We ran r2SCAN+rVV10 on Fr4AgBr3 (space group Cmmm) and found that its CBM effective mass is 0.56 m0.